Computed values

the reaction CH3C(CH2)O* → CH3C(CH)O* + H* on Mo(110) | RPBE//rev-vdW-DF2 | reaction barrier measured from the adsorbed reactant: 0.47 eV